First-principles data

MnO2 (P-31m, trigonal)
functional: r²SCAN
modulus of elasticity in shear: 155 GPa
Young's modulus (Y): 386 GPa

VCo (Pm-3m, cubic)
functional: r²SCAN
modulus of elasticity in shear: 106 GPa
Young's modulus (Y): 271 GPa

cubic ZrOS
functional: PBE
modulus of elasticity in shear: 52.3 GPa
Young's modulus (Y): 139 GPa

Nb4Ru (I4/m, tetragonal)
functional: PBE
modulus of elasticity in shear: 67 GPa
Young's modulus (Y): 181 GPa

SrIr2S4 (Fd-3m)
functional: r²SCAN
modulus of elasticity in shear: 19 GPa
Young's modulus (Y): 53 GPa

FeSiO3(OH) (Pm, monoclinic)
functional: r²SCAN
modulus of elasticity in shear: 132 GPa
Young's modulus (Y): 324 GPa

Li4PtHgGe2 (R3m)
functional: r²SCAN
modulus of elasticity in shear: 33 GPa
Young's modulus (Y): 86 GPa

Ru2SiP (Pmc21, orthorhombic)
functional: r²SCAN
modulus of elasticity in shear: 129 GPa
Young's modulus (Y): 325 GPa

full-Heusler Cu2MnIn
functional: r²SCAN
modulus of elasticity in shear: 37 GPa
Young's modulus (Y): 101 GPa

Ce3Co5Ni (Imma, orthorhombic)
functional: PBE
modulus of elasticity in shear: 39 GPa
Young's modulus (Y): 107 GPa

IrF3 (R-3c, rhombohedral)
functional: r²SCAN
modulus of elasticity in shear: 30 GPa
Young's modulus (Y): 78 GPa

SrCa(CO3)2 (P21/m)
functional: r²SCAN
modulus of elasticity in shear: 21 GPa
Young's modulus (Y): 58 GPa

Mg4VO5 (I4/mmm, tetragonal)
functional: r²SCAN
modulus of elasticity in shear: 129 GPa
Young's modulus (Y): 310 GPa

Cs2RbBiCl6 (P21/c, monoclinic)
functional: r²SCAN+rVV10
modulus of elasticity in shear: 5 GPa
Young's modulus (Y): 14 GPa

Gd2Ru6Zn11 (R-3m, rhombohedral)
functional: r²SCAN
modulus of elasticity in shear: 53 GPa
Young's modulus (Y): 137 GPa

Hg3CrO6 (P-1, triclinic)
functional: r²SCAN+rVV10
modulus of elasticity in shear: 17 GPa
Young's modulus (Y): 47 GPa

GdCuAu (Pnma, orthorhombic)
functional: r²SCAN
modulus of elasticity in shear: 22.3 GPa
Young's modulus (Y): 62.1 GPa

CaThN2 (I41/amd, tetragonal)
functional: r²SCAN
modulus of elasticity in shear: 72 GPa
Young's modulus (Y): 182 GPa

Nd2CuZn (Pm-3m)
functional: r²SCAN
modulus of elasticity in shear: 27 GPa
Young's modulus (Y): 70 GPa

NaCuMn2O6 (P63/mcm, hexagonal)
functional: r²SCAN+rVV10
modulus of elasticity in shear: 36 GPa
Young's modulus (Y): 93 GPa

Lu2HfO5 (C2/c, monoclinic)
functional: r²SCAN
modulus of elasticity in shear: 70 GPa
Young's modulus (Y): 184 GPa

Li2RaEuH6 (P4/mmm, tetragonal)
functional: r²SCAN
modulus of elasticity in shear: 42.1 GPa
Young's modulus (Y): 94 GPa

GdBO3 (P21/m, monoclinic)
functional: r²SCAN+rVV10
modulus of elasticity in shear: 43 GPa
Young's modulus (Y): 117 GPa

AlSbO4 (P-421m, tetragonal)
functional: r²SCAN
modulus of elasticity in shear: 132 GPa
Young's modulus (Y): 329 GPa